Computed values

Task: estimate the r2SCAN result for Mo3WSi4Ge4 (space group Immm).
Answer: mean distance from W to its 10 nearest neighbours 2.658 Å